Simulation summary

DFT (PBEsol) run on Co₄Pt₃ (I4/mmm) finished: elastic constant C13 = 192.7 GPa, elastic constant C33 = 340.7 GPa, elastic constant C44 = 140.1 GPa, largest spin moment on one atom = 1.837 μB, Poisson's ratio (Hill average) = 0.298, longitudinal speed of sound in a polycrystal = 5.167 km/s
PBEsol+DMFT run on Y2Ni4AlSi3 (P-4m2), neutral Al-on-Si antisite (4-fold site), 30-atom cell finished: largest lasting moment of a d shell in the paramagnet = 0.072 μB, largest instantaneous moment of a d shell = 0.981 μB
r2SCAN meta-GGA run on Cr3As (Pm-3n), neutral Cr-on-As antisite, 32-atom cell finished: density of states within about 0.4 eV of the Fermi level = 0.846 states/eV per atom
r2SCAN meta-GGA run on C15 Cr₂Nb, Sr_Nb, 1 in 8 finished: lattice constant a = 6.978 Å, mean distance from the doped site to its 16 nearest neighbours = 2.975 Å, change in volume per atom = 2.814 %